Simulation summary

* MgPtBi (space group F-43m): PBE density 10.22 g/cm³, energy above competing phases 23 meV/atom, cohesive energy 3.73 eV/atom, states at Fermi level 0.39 per eV per atom